Within r²SCAN+rVV10, Rb2ZnSnTe4 (space group C2/c) is found to have a total magnetic moment per atom of 0.00 Bohr magnetons per atom. tetragonal Hg₂LaRa₂Zn (space group P4/mmm) was studied in r2SCAN, where its total magnetic moment per atom equals 0.00 Bohr magnetons per atom. Within r²SCAN+U, Mg15NiO16 (space group P4/mmm) is found to have a total magnetic moment per atom of 0.00 Bohr magnetons per atom. Within HSE06, monoclinic BaIr₂O₆Sn (space group C2/m) is found to have a total magnetic moment per atom of 0.00 Bohr magnetons per atom. Within r2SCAN, Ba2MoO4 (space group I4/mmm) is found to have a total magnetic moment per atom of 0.00 Bohr magnetons per atom. hexagonal BBaFO₃Zn (space group P6̄) was studied in PBEsol, where its total magnetic moment per atom equals 0.00 Bohr magnetons per atom. cubic Cu₈Li₁₅MgSn₈ (space group F4̄3m) was studied in r2SCAN, where its total magnetic moment per atom equals 0.00 Bohr magnetons per atom. Within r2SCAN, cubic AlGeIr (space group F4̄3m) is found to have a total magnetic moment per atom of 0.00 Bohr magnetons per atom. orthorhombic B₅O₂₆P₆PtV (space group Pnc2) was studied in r2SCAN, where its total magnetic moment per atom equals 0.00 Bohr magnetons per atom. Within r2SCAN, BiBO3 (space group R-3c) is found to have a total magnetic moment per atom of 0.00 Bohr magnetons per atom. Within r2SCAN, Mn2TaGa (space group Fm-3m) is found to have a total magnetic moment per atom of 1.26 Bohr magnetons per atom. Sr3SiO (space group Pnma) was studied in r2SCAN, where its total magnetic moment per atom equals 0.00 Bohr magnetons per atom. monoclinic Bi₂Pb₅Te₈ (space group C2/m) was studied in r²SCAN+rVV10, where its total magnetic moment per atom equals 0.00 Bohr magnetons per atom. Within r2SCAN, hexagonal Al₂Si₄Y₃Zn₂ (space group P6₃/mmc) is found to have a total magnetic moment per atom of 0.00 Bohr magnetons per atom. rhombohedral Cl₂N₄SZr₄ (space group R3̄m) was studied in r²SCAN+D4, where its total magnetic moment per atom equals 0.00 Bohr magnetons per atom. Within r2SCAN, cubic Hf₃Ir₈Mg₄Sc (space group Pm3̄m) is found to have a total magnetic moment per atom of 0.00 Bohr magnetons per atom. Within r2SCAN, monoclinic Al₁₅C₈Mn₂ (space group P2/c) is found to have a total magnetic moment per atom of 0.00 Bohr magnetons per atom. tetragonal zinc germanium nitride (ZnGeN₂) (space group P4̄m2) was studied in r2SCAN, where its total magnetic moment per atom equals 0.00 Bohr magnetons per atom. Within r²SCAN+rVV10, Mo2C8O2NCl4 (space group Amm2) (remark: the magnetic order is undecided) is found to have a total magnetic moment per atom of 0.02 Bohr magnetons per atom. Within r²SCAN+U, rhombohedral Ba₄FeO₁₂Os₂Sr (space group R3̄m) is found to have a total magnetic moment per atom of 0.00 Bohr magnetons per atom. rhombohedral yttrium sesquisulfide (Y₂S₃) (space group R3̄c) was studied in r²SCAN+rVV10, where its total magnetic moment per atom equals 0.00 Bohr magnetons per atom. tetragonal In₄Ru₂SnZn (space group P4₂/m) was studied in HSE06, where its total magnetic moment per atom equals 0.00 Bohr magnetons per atom. orthorhombic BiNaPbTe₃ (space group Imm2) was studied in r2SCAN, where its total magnetic moment per atom equals 0.00 Bohr magnetons per atom. orthorhombic MgO₆Pd₃ (space group Cmmm) was studied in HSE06, where its total magnetic moment per atom equals 0.00 Bohr magnetons per atom.